Simulation summary

When PtTa2Te2Se4 [C2/m] is calculated with hybrid DFT (HSE06) (remark: doubtful: it includes the strain energy of another functional's geometry), the PtTa2Se6–PtTa2Te6 mixing energy (C2/m endmembers as reference) is -5.696 meV atom⁻¹.